formula & symmetry & case & theory & refractive index n of the film at 365 nm & extinction coefficient k of the film at 365 nm \\
\hline
orthorhombic bismuth orthotantalate & Pnna & gap: own, wavelength: 365, pitch: 164, height: 292 & r²SCAN, with independent particles & 2.70 & 0.00 \\
rhombohedral Ba2CuGa & R3m & gap: HSE06, wavelength: 365, period: 100, width: 30, height: 150 & r²SCAN, with independent particles & 1.54 & 1.34 \\
hexagonal Lu6CoBi2 & P-62m & gap: HSE06, wavelength: 365, period: 100, width: 30, height: 150 & PBEsol, with independent particles & 2.68 & 2.52 \\
rhombohedral Sr3LaNb3O12 & R3 & gap: HSE06, wavelength: 365, pitch: 164, height: 268 & r²SCAN with the gap of HSE06, with independent particles & 2.26 & 0.00 \\
triclinic MnV2TeO7 & P-1 & gap: own, wavelength: 365, period: 100, width: 30, height: 150 & r²SCAN, with independent particles & 2.29 & 0.43 \\
tetragonal Cs3MnH5 & I4/mcm & gap: own, wavelength: 365, period: 100, width: 30, height: 150 & r²SCAN, with independent particles & 2.01 & 0.28 \\
monoclinic Ba2Ir3O8 & C2/m & gap: own, wavelength: 365, period: 100, width: 30, height: 150 & r²SCAN with the gap of VASP's r²SCAN, with independent particles & 2.49 & 0.57 \\
hexagonal vanadium disilicide & - & gap: HSE06, wavelength: 365, period: 100, width: 30, height: 150 & r²SCAN, with independent particles & 3.98 & 1.82 \\
hexagonal Tm6CoBi2 & P-62m & gap: HSE06, wavelength: 365, period: 100, width: 30, height: 150 & PBEsol, with independent particles & 2.60 & 2.54 \\
YFeSi & P4/nmm & gap: HSE06, wavelength: 365, period: 100, width: 30, height: 150 & r²SCAN, with independent particles & 2.48 & 1.53 \\